At the LDA (VWN) level, the (111) surface of Ni in Fm-3m (4.1 Å film) shows a magnetic moment per atom of 0.70 μB per atom.